DFT results

Compound	Space group	System	Theory	Bandgap of the HSE06 calculation used as input to G0W0 [eV]
VO	Pmmn	start: HSE06	DFT (HSE06)	3.17